Simulation summary

r²SCAN gives La3Bi2Ga3O12 [P1, #1] a compression modulus of 80 GPa. r2SCAN+rVV10, with faces that a learned potential relaxed and DFT didn't gives InTaS2 [P-6m2, #187] an E_form of a 5 nm particle from MLFF-relaxed slabs not re-relaxed in DFT of -0.873 eV/atom. r2SCAN+rVV10 predicts that Ba3Ag4 [R-3] has a net magnetization of 0.00 μ_B/atom. r²SCAN gives the (230) facet of lithium orthotantalate (Li3TaO4) [Pmn21, #31] a γ_surf of 0.57 J m⁻².